[HSE] (010) CaB4O7 surface (space group #31), top layer 2 O, then CaB2, from the bulk band edges: ionization energy = 8.24 eV
[r²SCAN] (0001) BaAg2S2 surface (space group #164), top layer Ag, then S, from the bulk band edges: ionization energy = 5.16 eV
[HSE] (100) Tl2Te3 surface (space group #15), top layer Tl, then Te, from the bulk band edges: ionization energy = 4.42 eV
[HSE] (100) K2S2O8 surface (space group #2), top layer K, then O, from the bulk band edges: ionization energy = 7.94 eV
[HSE] (010) NaAu(CN3S2)2·3H2O surface (space group #2), top layer N, then N and NH, from the bulk band edges: ionization energy = 6.53 eV
[HSE] (0001) KCdZn2(BO3)2F surface (space group #163), top layer Zn, then BO3, from the bulk band edges: ionization energy = 7.02 eV
[HSE] (001) SnO surface (space group #64), top layer Sn, then O, from the bulk band edges: ionization energy = 5.38 eV; vs experiment: SnO (P4/nmm): ionisation energy = 4.65 eV (film, p-type, measured in air, photoelectron spectroscopy in air)
[HSE] (10-1) CsVF4 surface (space group #13), top layer Cs2F2, then 3 F, from the bulk band edges: ionization energy = 4.89 eV
[HSE] (22-1) beta-RuP4 surface (space group #2), top layer 2 P, then Ru3P8, from the bulk band edges: ionization energy = 5.65 eV
[r²SCAN] Cu2ZnSiTeSe3 (space group Cm), (110) surface, ending in half a plane of Zn over Se, from the bulk band edges: ionization energy = 5.13 eV
[HSE] (010) In2SiF6 surface (space group #69), top layer 2 F, then In2SiF2, from the bulk band edges: ionization energy = 6.51 eV
[r²SCAN] (100) HgZnS2 surface (space group #26), top layer ZnS, then HgS, from the bulk band edges: ionization energy = 5.98 eV
[HSE] (010) Y2Ti2O7 surface (space group #12), top layer Y, then 2 O, from the bulk band edges: ionization energy = 6.62 eV
[r²SCAN] (11-20) Sr4HfO6 surface (space group #167), top layer 2 Sr, then 2 O, from the bulk band edges: ionization energy = 4.11 eV
[r²SCAN] (110) CaGa2O4 surface (space group #33), top layer a half-occupied layer of O, then 2 O and Ga, from the bulk band edges: ionization energy = 7.01 eV
[HSE] (130) MgNb2S4 surface (space group #58), top layer S, then S and 2 Nb, from the bulk band edges: ionization energy = 4.84 eV
[r²SCAN] (101) SrCu2(BO3)2 surface (space group #121), top layer CuO2, then O, from the bulk band edges: ionization energy = 5.19 eV
[HSE] Cu2ZnGeSe2S2 (space group Fmm2), (111) surface, ending in half a plane of Zn over S, from the bulk band edges: ionization energy = 5.90 eV
[HSE] (011) Sr5Zr3F22 surface (space group #18), top layer F, then 2 F, F and F, from the bulk band edges: ionization energy = 10.03 eV
[r2SCAN+rVV10] (0001) TiP2O6F2 surface (space group #164), top layer F, then P, from the bulk band edges: ionization energy = 8.17 eV
[r2SCAN+rVV10] (110) Zn(BF4)2 surface (space group #15), top layer F, then B, from the bulk band edges: ionization energy = 10.77 eV
[r2SCAN+rVV10] (110) Cu2Ga2Te3Se surface (space group #5), top layer Cu, then Te and Cu, from the bulk band edges: ionization energy = 4.74 eV
[r2SCAN+U] (0001) BaNi2V2O8 surface (space group #148), top layer a half-occupied layer of Ba, then O, from the bulk band edges: ionization energy = 5.24 eV
[r2SCAN+rVV10] (102) ZnBeTe2 surface (space group #122), top layer Te, then Zn2Be2Te2, from the bulk band edges: ionization energy = 5.41 eV